2H-VSe2 (P63/mmc) by r2SCAN+D3(BJ) => net spin moment 0.3 Bohr magnetons per atom